According to LDA, Hg2Zn3Te5 (010) (space group Cm) (slab thickness = 6.6 Å) (remark: doubtful: it includes the strain energy of another functional's geometry) has a surface energy of 0.3 J/m².

At the BLYP level, LaIr2PdAl4 (10-10) (space group R-3m) (slab thickness = 3.7 Å) shows a work function of 3.1 eV.

According to HSE06, La2ZnN2 (space group I4/mmm) has a density of states within about 0.4 eV of the Fermi level of 0.265 states/eV per atom.

At the r2SCAN level, V5GaAl2 (space group I4/mmm) shows a volume of 14 Å³ per atom.

According to r2SCAN+rVV10, RuCoGa2 (110) (space group Fm-3m) (slab thickness = 10.3 Å) has a work function of 4.9 eV.

At the HSEsol+SOC level, ZrGe (space group Cmcm) shows a calculated band gap of 0.0 eV. Experiment gives ZrGe (Pnma) a band gap of 0 eV (metallic, no gap).

According to r2SCAN, a neutral interstitial N atom in Ba3ScTi2O9 (space group P-3m1) (30 atoms/cell) has a density of states within about 0.4 eV of the Fermi level of 0.001 states/eV per atom, a net spin moment of the cell of 1 μB and a largest spin moment on one atom of 0.374 μB.

At the r2SCAN level, a substitutional Ni impurity at the Fe site in LaCrFeP2 (space group I-4m2) (substituted fraction x = 1/5) shows a lattice constant a of 3.759 Å, a lattice constant c of 11.99 Å, a mean distance from the doped site to its 4 nearest neighbours of 2.286 Å and a change in volume per atom of 0.023 %.